Computed values

compound & space group & case & functional & result \\
\hline
C2 N3 Nb6 O1 & No. 8 & (001) plane strained biaxially by -1.2% & DFT-r2SCAN & longest C bond length in the first coordination shell 2.185 Å; out-of-plane strain normal to (001) 0.883 % \\
C2 Hf1 Si1 & No. 26 & (001) plane strained biaxially by -2.4% & DFT-HSE06 & longest C bond length in the first coordination shell 2.091 Å; out-of-plane strain normal to (001) 3.208 % \\
Ag1 C2 N3 & No. 62 & - & DFT-r2SCAN & longest C bond length in the first coordination shell 1.288 Å \\
monoclinic Ag2CO3 & - & at a pressure of 7.5 GPa & DFT-r2SCAN & longest C bond length in the first coordination shell 1.295 Å; relative volume variation -10.15 % \\